r2SCAN+rVV10 predicts that monoclinic HgIn₄SeTe₂ (#10) has an ω_p (E ∥ a) of 4.04 eV, a plasma frequency along the b axis of 3.76 eV, a ħω_p,c of 4.18 eV and a largest plasma energy ħω_p along any direction of 4.30 eV. r2SCAN+rVV10 gives monoclinic Lu₂NiSn₂ (#12) an ω_p (E ∥ a) of 2.87 eV, a plasma frequency along the b axis of 3.22 eV, a ħω_p,c of 2.79 eV and a largest plasma energy ħω_p along any direction of 3.22 eV. r2SCAN+rVV10 gives NiRh2Se4 (C2/m) an ω_p (E ∥ a) of 1.81 eV, a plasma frequency along the b axis of 1.55 eV, a ħω_p,c of 1.74 eV and a largest plasma energy ħω_p along any direction of 1.84 eV. r2SCAN+rVV10 gives Ag2SbTe (P-6m2) an ω_p (E ∥ a) of 6.24 eV, a plasma frequency along the b axis of 6.24 eV, a ħω_p,c of 7.31 eV and a largest plasma energy ħω_p along any direction of 7.31 eV. r2SCAN+rVV10 gives trigonal STeTi (#156) an ω_p (E ∥ a) of 2.04 eV, a plasma frequency along the b axis of 2.04 eV, a ħω_p,c of 0.54 eV and a largest plasma energy ħω_p along any direction of 2.04 eV. r²SCAN predicts that trigonal Hf₃S₆Tl (#164) has an ω_p (E ∥ a) of 2.90 eV, a plasma frequency along the b axis of 2.90 eV and a ħω_p,c of 0.17 eV. r2SCAN+rVV10 gives Mg3Ag2 (I4/mmm) an ω_p (E ∥ a) of 7.68 eV, a plasma frequency along the b axis of 7.68 eV, a ħω_p,c of 7.74 eV and a largest plasma energy ħω_p along any direction of 7.74 eV. r2SCAN+rVV10 gives CaAg6Ge2 (P-3m1) an ω_p (E ∥ a) of 5.48 eV, a plasma frequency along the b axis of 5.48 eV, a ħω_p,c of 2.17 eV and a largest plasma energy ħω_p along any direction of 5.48 eV. r2SCAN+rVV10 gives orthorhombic La₄P₃S (#65) an ω_p (E ∥ a) of 3.42 eV, a plasma frequency along the b axis of 3.40 eV, a ħω_p,c of 3.47 eV and a largest plasma energy ħω_p along any direction of 3.47 eV. r2SCAN+rVV10 gives orthorhombic As₂CaRh (#62) an ω_p (E ∥ a) of 1.41 eV, a plasma frequency along the b axis of 3.53 eV, a ħω_p,c of 3.70 eV and a largest plasma energy ħω_p along any direction of 3.70 eV. r2SCAN+rVV10 gives cubic CuRhZr₂ (#225) an ω_p (E ∥ a) of 5.02 eV, a plasma frequency along the b axis of 5.02 eV, a ħω_p,c of 5.02 eV and a largest plasma energy ħω_p along any direction of 5.02 eV. r2SCAN+rVV10 predicts that ZrBi2 (I4/mmm) has an ω_p (E ∥ a) of 5.69 eV, a plasma frequency along the b axis of 5.69 eV, a ħω_p,c of 6.16 eV and a largest plasma energy ħω_p along any direction of 6.16 eV. r2SCAN+rVV10 gives monoclinic AsGe₂Te₆ (#15) an ω_p (E ∥ a) of 2.81 eV, a plasma frequency along the b axis of 2.58 eV, a ħω_p,c of 2.22 eV and a largest plasma energy ħω_p along any direction of 2.90 eV. r2SCAN+rVV10 gives cubic AgTe₃ (#229) an ω_p (E ∥ a) of 6.74 eV, a plasma frequency along the b axis of 6.74 eV, a ħω_p,c of 6.74 eV and a largest plasma energy ħω_p along any direction of 6.74 eV. r2SCAN+rVV10 predicts that Pt2Te3 (R-3m) has an ω_p (E ∥ a) of 2.73 eV, a plasma frequency along the b axis of 2.73 eV, a ħω_p,c of 0.99 eV and a largest plasma energy ħω_p along any direction of 2.73 eV. r2SCAN+rVV10 gives hexagonal SnYZn (#194) an ω_p (E ∥ a) of 4.10 eV, a plasma frequency along the b axis of 4.10 eV, a ħω_p,c of 4.99 eV and a largest plasma energy ħω_p along any direction of 4.99 eV.